LaSe/ZnO(000-1) metal-semiconductor junction / r2SCAN with HSE06 band edges (remark: this method failed its lab check) / n-type barrier height: 1.07 eV / p-type barrier height: 1.43 eV
TiAl3/6H-SiC(0001) metal-semiconductor junction / r2SCAN with HSE06 band edges (remark: this method failed its lab check) / n-type barrier height: 1.28 eV / p-type barrier height: 1.63 eV
F-43m AlAs(110) covered by P63/mcm Zr5Al3C(10-10) / r2SCAN+rVV10 with HSE06 band edges (remark: this method failed a lab check: a barrier's change between two metals on one substrate) / n-type barrier height: 0.55 eV / p-type barrier height: 1.43 eV
ScIr on H-terminated diamond(110) / r2SCAN with HSE06 band edges (remark: this method failed its lab check) / n-type barrier height: 4.71 eV / p-type barrier height: 0.59 eV
Ir(001)/CaF2(111) interface / r2SCAN+rVV10 with HSE06 band edges / n-type barrier height: 4.76 eV
amorphous Y0.6Si0.4O1.7 on GaN / r2SCAN with hybrid band edges (remark: a learned potential made the glass; this method failed a lab check: barrier for electrons) / conduction band discontinuity (barrier for electrons): 2.415 eV
V3Sn/Ga2AsSb(001) metal-semiconductor junction / r2SCAN with HSE06 band edges (remark: this method failed its lab check) / n-type barrier height: 0.21 eV / p-type barrier height: 0.20 eV
PtSi on GaAs(110) / r2SCAN with HSE06 band edges (remark: this method failed a lab check: a barrier's change between two contacts on one III–V crystal; this method failed a lab check: a barrier's change between two nitrides or other such compounds on Si or Ge) / n-type barrier height: 0.65 eV / p-type barrier height: 0.57 eV
substitutional Ga at the Ag(111)/Si(111) interface, on the Si site, 1.95×10¹⁴ per cm² / HSE06 hybrid DFT (remark: another sort of site lies lower; an idealized interface; the same calculation in r2SCAN failed its lab check) / Schottky barrier height for electrons, φBn: 0.87 eV / φB,p: 0.28 eV
Ni2In/GaN(0001) metal-semiconductor junction / r2SCAN with HSE06 band edges (remark: this method failed its lab check) / n-type barrier height: 0.60 eV / p-type barrier height: 2.55 eV
ErS/InAs(110) metal-semiconductor junction / r2SCAN with HSE06 band edges (remark: this method failed its lab check; 4f levels left out) / n-type barrier height: -0.57 eV / p-type barrier height: 0.82 eV
monolayer MoS2 on Cr(110) / r2SCAN+rVV10 with HSE06 band edges (remark: this method failed a lab check: a barrier's change between two contacts, against spectra) / n-type barrier height: 0.858 eV / p-type barrier height: 1.22 eV
ZrRh3 on Si(001) / r2SCAN with HSE06 band edges (remark: this method failed its lab check) / n-type barrier height: 0.46 eV / p-type barrier height: 0.66 eV
Fd-3m CoAl2O4(100) covered by Fm-3m Cu(100) / r2SCAN+rVV10 with HSE06 band edges (remark: this method failed a lab check: a barrier's change between two metals on one substrate) / n-type barrier height: 2.73 eV / p-type barrier height: 2.36 eV
Cmcm Sr2Ta2O7(010) covered by P42/mnm MoO2(100) / r2SCAN+rVV10 with HSE06 band edges (remark: this method failed a lab check: a barrier's change between two metals on one substrate) / n-type barrier height: 3.46 eV / p-type barrier height: 0.89 eV
TiTe2/HfSe2 monolayer contact / r2SCAN+rVV10 with HSE06 band edges (remark: this method failed a lab check: a barrier's change between two contacts, against spectra) / n-type barrier height: 0.313 eV / p-type barrier height: 0.823 eV
Tb on AlAs(001) / r2SCAN with HSE06 band edges (remark: this method failed a lab check: a barrier's change between two contacts on one III–V crystal; this method failed a lab check: a barrier's change between two nitrides or other such compounds on Si or Ge; 4f levels left out) / n-type barrier height: 0.52 eV / p-type barrier height: 1.48 eV
P31c Si3N4(10-10) covered by Im-3m Cr(100) / r2SCAN+rVV10 with HSE06 band edges (remark: this method failed a lab check: a barrier's change between two metals on one substrate) / n-type barrier height: 3.50 eV / p-type barrier height: 2.64 eV
Fd-3m ZrW2(111) on R3m MoS2(0001) / r2SCAN+rVV10 with HSE06 band edges (remark: this method failed a lab check: a barrier's change between two metals on one substrate) / n-type barrier height: 0.70 eV / p-type barrier height: 0.71 eV
I-42d ZnGeAs2(110) covered by Pmmn CuTe(001) / r2SCAN+rVV10 with HSE06 band edges (remark: this method failed a lab check: a barrier's change between two metals on one substrate) / n-type barrier height: 0.94 eV / p-type barrier height: 0.08 eV
Ru(10-11)/SnO monolayer contact / r2SCAN+rVV10 with HSE06 band edges (remark: this method failed a lab check: a barrier's change between two contacts, against spectra) / n-type barrier height: 1.766 eV / p-type barrier height: 2.223 eV
WSi2/Si(110) metal-semiconductor junction, with B segregation / r2SCAN with HSE06 band edges (remark: this method failed its lab check) / n-type barrier height: 0.68 eV / p-type barrier height: 0.44 eV
TiN(001)/ZnWO4(010) interface / r2SCAN+rVV10 with HSE06 band edges / n-type barrier height: 0.24 eV
PtAl2/In2AsP(001) metal-semiconductor junction / r2SCAN with HSE06 band edges (remark: this method failed its lab check) / n-type barrier height: 0.09 eV / p-type barrier height: 0.66 eV